At the PBEsol+D3 level, a sheet of Mg2SnBr6 [C2/m] (2 layers) shows a computed E_gap of 2.71 eV.

At the SevenNet-l3i5 (machine-learned potential) level, a neutral Co-on-Si antisite (next to 7 Co, 3 Ge and 3 Si) in Co2GeSi [P21] (32-atom cell, from the pure elements) shows an E_form of 1.32 eV.

According to B3LYP, a neutral Si-on-Ge antisite in Si2GeSn [P-4m2] (32-atom cell) has a computed maximum gap around the Fermi energy of 1.084 eV and a computed E_gap (HOMO-LUMO) of 1.084 eV.

At the DFT (PBE) level, a sheet of TaSn2S5Se [Cm] (1 layer) shows a computed E_gap of 0.00 eV.

At the PBE+D3(BJ) level, an ultrathin sheet of ZrHfSe2Te2 [P2/m, No. 10] (1 monolayer) shows an E_form of -0.97 eV per atom.

At the DFT (PBEsol) level, the (11-20) face of gray antimony (Sb) (film thickness 17.3 Å) shows a work function Φ of 4.38 eV. In experiments on Sb (R-3m), the work function is 4.55 eV (polycrystal, preferred literature value).

At the DFT (PBEsol) level, AlGa5P3As3 [Pmm2, No. 25] shows a unit-cell edge length a of 3.928 Å, a cell parameter along the b axis of 3.928 Å and a c-axis lattice parameter of 16.63 Å.

According to DFT (PBE), the tetragonal rutile VO2 (100) surface (film thickness 11.5 Å) has a γ_surf of 0.43 J m-2.

According to PBE+D3(BJ), a sheet of TaSnSe4 [P2/m] (1 layer) has an E_form of -0.43 eV per atom.

According to optB88-vdW, a Sn_{Al} center (next to 8 Al, 2 Ta and 2 Ti) in Al6TaTi [P4/mmm, No. 123] (1/24 substitution) has an average DOS within approximately ±0.4 eV of the Fermi level of 0.282 states/eV per atom.

At the DFT (PBEsol) level, the (11-20) surface of ZrTiN2 [P-6m2] (6.1 Å film) shows an average DOS within approximately ±0.2 eV of the Fermi level of 0.582 states/eV per atom.

At the DFT (PBEsol) level, Ba2TiSnO6 [Amm2] shows a unit-cell edge length a of 8.036 Å, a cell parameter along the b axis of 5.768 Å and a c-axis lattice parameter of 5.792 Å.

According to DFT (PBEsol), In2GeSiO7 [Cm, No. 8] has a cell volume per atom of 12.5 A^3/atom.

At the DFT (PBE) level, the (110) surface of TiTaSi4 [F222] (6.3 Å film) shows a γ_surf of 2.41 J m-2.

At the r2SCAN+rVV10 level, an ultrathin sheet of SnO [Pmn2_1, No. 31] (thickness of 3 layers) shows a mean NN distance of 2.124 Å, a thickness between the outermost atoms of 14.32 Å and a mean layer spacing of 5.829 Å.

According to PBEsol+D3(BJ), the Li2ClF (110) surface [P4/mmm, No. 123] (film thickness 11.9 Å) (remark: doubtful: the cells may differ in a second way, such as a distortion that only some of them made, so their differences needn't come from the stated change) has an E_vac − E_VBM of 7.33 eV.

According to PET-OMat-S (machine-learned potential), the Ga2CrMn (110) surface [Fm-3m, No. 225] (film thickness 6.2 Å) has a γ_surf of 1.17 J m-2.

According to PET-OMAD-S (machine-learned potential), In3Mg [R-3m, No. 166] has a largest normal-mode wavenumber at the simulation cell's Brillouin-zone center of 162.7 cm⁻¹.

According to DFT (PBE), the L12 PdFe3 (111) surface (film thickness 4.3 Å) (remark: doubtful: differences from other cells or methods may come from unequal k-meshes, smearings or other settings) has a highest spin moment of any atom of 2.885 μ_B.

At the DFT (PBEsol) level, cubic CaTiO3 [Pm-3m] shows a vL (polycrystal) of 9.220 km s⁻¹, a polycrystalline transverse sound velocity of 5.280 km s⁻¹ and a Debye temperature ΘD from the average sound velocity of 777.2 K. As measured, CaTiO3 (perovskite, Pnma) has a longitudinal speed of sound of 8.84 km/s (isotropic aggregate), a transverse speed of sound of 5.07 km/s (isotropic aggregate) and a Debye temperature of 750 K (from elastic constants, from room-temperature mean sound velocity).

At the DFT (PBEsol) level, TaNbMn4 [F-43m] shows a unit-cell edge length a of 6.732 Å.

At the DFT (PBEsol) level, SnCd2Se2Te [P3m1] shows an average DOS within approximately ±0.2 eV of the Fermi level of 0.146 states/eV per atom.

At the HSEsol level, a neutral Mg vacancy (site 1 of 2) in Mg2CdHgTe4 [Pm] (32-atom cell) (remark: doubtful: the k-mesh, or the interpolation on it, may be too coarse) shows a computed maximum gap around the Fermi energy of 1.061 eV, a net magnetic moment of the simulation cell (spin only) of 2 μ_B and a highest spin moment of any atom of 0.135 μ_B.

At the PBE+D3(BJ) level, an ultrathin sheet of Y2BNBr2 [Cm, No. 8] (thickness of 2 layers) shows a cleavage energy Ecl of 0.25 J m-2.